1. orthorhombic Ag<sub>3</sub>Sn(100)/orthorhombic AlGaN<sub>2</sub>(010) [wurtzite (10-10)]: r²SCAN+rVV10 d<sub>min</sub> (film–substrate) 2.18 angstrom, interfacial dipole -0.09 eV